First-principles data

* monoclinic ordered CsBa₀.₅Sr₀.₅H₃ [P2₁/c, #14]: DD-RSH-CAM with spin-orbit coupling calculated band gap 4.97 eV
* tetragonal AgCu₂AsSe₄ [I4̄2m, #121]: r²SCAN+rVV10 volume 22.4 Å³ per atom
* orthorhombic BiRhHf₁₆Ti₆O₄₈ [Cmmm, #65]: r²SCANh energy of formation -3.41 eV per atom
* triclinic Mg₅Zn₁₁O(OH)₁₅F₁₅ [P1, #1], (11̄0) slab: r²SCAN surface energy 0.60 J/m²
* triclinic Pt₁₂AlSn₁₁Te₁₂ [P1, #1]: r²SCAN+rVV10 volume 22.9 Å³ per atom
* orthorhombic ZrO(SeO₃) [Pnma, #62]: r²SCAN+rVV10 volume 14.8 Å³ per atom
* tetragonal W₂₈Tc₄Si₇ [P4mm, #99]: r²SCAN volume 15.3 Å³ per atom
* hexagonal Nd₃Er₄Pt₃ [P6₃mc, #186], hydrogen in an interstitial position: r²SCAN (remark: 4f moments left out) binding energy of one added H atom 1.00 eV, volume that one added H atom takes up 1.3 Å³, change of the cell's net moment with one H atom added -1.37 μB
* rhombohedral Na₂NbSbO₆ [R3̄, #148]: r²SCAN net moment 0.00 μB per atom
* L10 FePd: r²SCAN energy of formation -0.12 eV per atom
* trigonal HfTi₂Sn₃B₂O₉N₂ [P312, #149], neutral missing nitrogen atom, N-rich conditions: r²SCAN defect formation energy 8.38 eV
* tetragonal KLi₂Ba₂H₅Cl₂ [I4/mmm, #139]: r²SCAN bulk modulus 30 GPa